[PBEsol+DMFT] O6 Ru2 Sr1 (P-31m, trigonal): maximum PM-phase persistent d-shell moment = 0.797 μ_B, largest instantaneous d-electron local moment = 1.862 μ_B, ratio of the quasiparticle effective mass to the band mass = 1.933
[PBEsol+DMFT] LaCr4Se8 (R-3m), Mn substituting for Cr (site 2 of 2), 1 in 8: maximum PM-phase persistent d-shell moment = 3.181 μ_B, largest instantaneous d-electron local moment = 3.409 μ_B
[PBEsol+DMFT] inverse Heusler Fe2CoSi: maximum PM-phase persistent d-shell moment = 2.435 μ_B, largest instantaneous d-electron local moment = 2.672 μ_B
[PBEsol+DMFT] F6 Ga1 In1 Mn1 (P312, trigonal), (11-20)-oriented surface, film thickness 8.1 Å: maximum PM-phase persistent d-shell moment = 4.923 μ_B, largest instantaneous d-electron local moment = 4.930 μ_B
[PBEsol+DMFT] Cu2Sb-type manganese aluminum germanide, Sb_{Al}, 1-in-8 replacement: maximum PM-phase persistent d-shell moment = 2.383 μ_B, largest instantaneous d-electron local moment = 2.862 μ_B
[PBEsol+DMFT] chromium tetraboride (CrB4) (Immm, orthorhombic), N_{B}, 1-in-24 replacement: maximum PM-phase persistent d-shell moment = 0.093 μ_B, largest instantaneous d-electron local moment = 1.806 μ_B
[PBEsol+DMFT] Co1 Ni1 Pt4 (P4/mmm, tetragonal): maximum PM-phase persistent d-shell moment = 1.425 μ_B, largest instantaneous d-electron local moment = 1.835 μ_B, ratio of the quasiparticle effective mass to the band mass = 2.213
[PBEsol+DMFT] Ca1 Cr1 H6 Na1 (F-43m, cubic): maximum PM-phase persistent d-shell moment = 3.229 μ_B, largest instantaneous d-electron local moment = 3.409 μ_B